Calculated properties

formula & space group & functional & formation energy [eV per atom] \\
\hline
triclinic RbCu$_{9}$HgMnSb$_{4}$S$_{13}$ & P1 & DFT-HSE06 & -0.40 \\
trigonal Hf$_{3}$Sn$_{2}$N$_{2}$ & P-3m1 & DFT-r2SCAN & -1.10 \\
In24GeBi22Te & Pmm2 & r²SCAN+rVV10 & -0.02 \\
PrB4 & P4/mbm & DFT-r2SCAN & -0.60 \\
tetragonal CsRe$_{12}$Si$_{10}$Sb$_{2}$ & P4/mmm & DFT-r2SCAN & -0.08 \\
MgAlBO4 & Pc & DFT-r2SCAN & -2.99 \\
rhombohedral Lu$_{7}$Zr$_{8}$N$_{16}$ & R-3m & DFT-r2SCAN & -1.93 \\
Bi8In3IrTa3SbO28 & P1 & DFT-HSE06 & -1.66 \\
cubic ZrRuTe & F-43m & r²SCAN+rVV10 & -0.83 \\
KAcTe2 & R-3m & r²SCAN+rVV10 & -1.76 \\
orthorhombic Sc$_{2}$Ti$_{11}$Mo$_{8}$Pt$_{3}$B$_{24}$ & Pmmm & DFT-PBEsol & -0.94 \\
orthorhombic ZnNiMnO$_{4}$ & Imma & r²SCAN+U & -1.69 \\